crystal, symmetry, case, functional, remark, result, measured
ordered AlAs0.5Sb0.5, P3m1, biaxially strained by -2% in the (0001) plane, r2SCAN, -, calculated E_gap 0.92 eV, -
scheelite zirconium germanate, -, -, r2SCAN, -, G_VRH 98.10 GPa; VRH-averaged elastic modulus E 257.4 GPa; C11 420.8 GPa; C12 179.8 GPa; C13 140.1 GPa, -
FeCoPtNi, Pmmm, biaxially strained by +2.4% in the (010) plane, PW91, -, electronic density of states near the Fermi level (within about 0.2 eV) 0.758 states/eV per atom; mean magnitude of the group velocity on the Fermi surface 3.518 10⁵ m/s; spin polarization around the Fermi energy -54.00 %; largest atomic spin magnetic moment 2.958 μB; strain energy 9.277 meV/atom; average in-plane stress (tensile positive) 4.726 GPa, -
MoAl2, P4/mmm, -, PBE, -, atomic volume 19.2 Å3/atom, -
K4ZnBiAs, R3m, biaxially strained by +0.5% in the (10-10) plane, PET-OMAD-S (machine-learned potential), -, strain energy 0.153 meV/atom; average in-plane stress (tensile positive) 0.133 GPa, -
Al3B5N8, Pm, -, HSE06@PBE, -, calculated E_gap 2.80 eV, -
AlBNAs, P3m1, -, LDA, -, formation energy from the elements -0.44 eV per atom, -
Mg2CdZnO4, P3m1, at p = 6 GPa, HSE06+D4, -, calculated E_gap 2.55 eV, -
Ga2AlN3, Immm, -3% uniaxial strain along [100], LDA, -, strain energy 12.51 meV/atom; uniaxial tensile stress (negative in compression) -15.49 GPa, -
HfTeS2, -, sheet, LDA, -, formation energy from the elements -1.22 eV per atom, -
GaSi2, P-3m1, -, LDA, -, mean magnitude of the group velocity on the Fermi surface 12.53 10⁵ m/s, -
SnSi3C2Ge2, Cm, biaxially strained by +1% in the (010) plane, PET-OMAD-S (machine-learned potential), -, strain energy 1.900 meV/atom; average in-plane stress (tensile positive) 1.843 GPa, -
Sm2YCdZn4, R-3m, -1% uniaxial strain along [0001], LDA, -, atomic volume 20.3 Å3/atom, -
LiBe2CdGe, P4/nmm, -, PET-OMAD-S (machine-learned potential), without LO-TO splitting, top zone-centre optical mode 529 cm^-1, -
rock-salt KCl, Fm-3m, -, PBE+SOC, -, conduction-band effective mass 0.45 m₀, "electron mass = 0.92 m_e (polaron, cyclotron resonance)"
AgZn, Pm-3m, same cell size and shape as CuZn, CHGNet 0.3.0 (machine-learned potential), -, G_VRH 46.62 GPa; VRH-averaged elastic modulus E 133.2 GPa; C11 337.8 GPa; C12 296.1 GPa; C44 79.29 GPa; Voigt-Reuss-Hill Poisson ratio ν_VRH 0.428, -
GaAlB2N4, Cm, -, r2SCAN, -, atomic volume 8.3 Å3/atom, -
Ba2BiTaO6, Fm-3m, -, r2SCAN, -, formation energy from the elements -2.73 eV per atom, -
HfSiC2, P3m1, -, PET-MAD-S 1.6 (machine-learned potential), -, C44 35.44 GPa; Voigt-Reuss-Hill Poisson ratio ν_VRH 0.313, -
MoWS4, -, sheet, PBEsol, -, IP 5.83 eV, -
ordered Mg0.5Zn0.5O, P3m1, "under uniaxial strain of +2% in the [0001] direction, other dimensions fixed", PET-OMAD-S+D3(BJ) (machine-learned potential), -, strain energy 2.525 meV/atom; uniaxial tensile stress (negative in compression) 3.519 GPa, -
ilmenite-type MnSnO3, R-3, +0.75% uniaxial strain along [1-100], PBEsol, -, average Poisson strain -0.276 %, -
P2Pd, I4/mmm, -, PBE+D3(BJ), without LO-TO splitting, top zone-centre optical mode 241 cm^-1, -
TiVO4, P-421m, -1% uniaxial strain along [001], r2SCAN, -, electronic density of states near the Fermi level (within about 0.4 eV) 0.348 states/eV per atom; spin polarization around the Fermi energy 99.35 %; largest atomic spin magnetic moment 0.796 μB, -